Calculated properties

GeAs (space group P3m1, #156)
functional: time-dependent LDA
main peak of electron energy loss by TDDFT: 16.5 eV